Calculated properties

Calculations on vacancy-compensated Tm-doped HfO₂ (monoclinic, P21/c) with 6.25% Tm on cation sites and 1.56% vacancies on O sites (relaxed lattice parameters and positions (zero stress), one Hf₃₀Tm₂O₆₃ SQS, no configurational averaging) with LDA (remark: not checked against measurements) yield a mean optical permittivity of 4.92.
Calculations on Au on Si's site next to Se on Si's site in diamond cubic Si in Fd-3m (charge 0, spin 1/2, about Cs symmetry, nucleus: Au with 3 Si at 2.35 to 2.37 Å and 1 Se at 2.76 Å, part of the defect and with the most spin) with PBEsol on HSE06 geometries (remark: transition-metal guests' couplings missed their lab check; not a gapped ground state in this method; sensitive to the k-mesh; the orbital term is left out, and may be large) yield an isotropic ¹⁹⁷Au hyperfine coupling a of -12.9 MHz and an axial ¹⁹⁷Au hyperfine coupling b (A∥ = a + 2b) of 14.3 MHz.
Calculations on a lone C ad-atom on Al(100) with r2SCAN+rVV10 (remark: this method missed its lab check on barriers) yield a hopping diffusion barrier in the easiest direction of 0.916 eV.
Calculations on cobalt in an interstitial position in alpha-aluminium oxide (charge +1, spin 1, about S6 symmetry, nucleus: O with 4 Al at 1.88 to 2.03 Å and 1 Co at 2.05 Å, 2.05 Å from the atom with the most spin, mean of 6 alike) with DD-PBE0 on HSE06 geometries yield an isotropic ¹⁷O hyperfine coupling a of -18.8 MHz, an axial ¹⁷O hyperfine coupling b (A∥ = a + 2b) of -3.82 MHz, a quadrupole coupling eQVzz/h of ¹⁷O of 1.74 MHz and a net spin on the atom (in its Voronoi cell) of 0.028 electrons.
Calculations on the gas-phase ion-pair formation e⁻ + MnCp(CO)(CNMe) → MnCp(CNMe)⁻ + CO⁺ + e⁻ (CNMe: methyl isocyanide) with ωB97M-V//ωB97X-D3(BJ) (remark: not checked against measurements; a ground state's spin is unsure; spin-contaminated) yield a thermochemical threshold energy at 0 K of 14.57 eV.
Calculations on the process H₂O₂ + SiH₃(OH) → H₂O + SiH₂(OH)₂ in the aqueous phase (pure water as a continuum only, non-dissociated solutes at 1 mol/L) with DLPNO-CCSD(T)/CBS//B3LYP-D4 plus ωB97M-V/SMD solvation (remark: checked against only a few measurements) yield a Gibbs energy of reaction at 25 °C of -453.6 kJ/mol.
With HISS, we obtain for an As vacancy near the interface of pseudomorphic Al0.25Ga0.75As on GaAs(001) (9.2 Å into the GaAs from interface 1, at a site bonded to 4 Ga) (remark: one site in one model; the same calculation in HSE06 missed its lab check) an effective correlation energy U (charge +2) of -0.20 eV, an effective correlation energy U (charge +1) of 0.93 eV and an effective correlation energy U (charge 0) of -0.09 eV.
With HSE06, we obtain for interstitial Zn in zinc-blende SiGe in F-43m (an ordered alloy, charge +1, spin 1/2, about Td symmetry, nucleus: Ge with 4 Si at 2.40 to 2.47 Å and 1 Zn at 2.83 Å, 2.83 Å from the atom with the most spin, mean of 6 alike) a net spin on the atom (in its Voronoi cell) of 0.014 electrons, a net s spin on the atom (in its PAW sphere) of 0.003 electrons, a net p spin on the atom (in its PAW sphere) of 0.001 electrons and a net d spin on the atom (in its PAW sphere) of 0.003 electrons.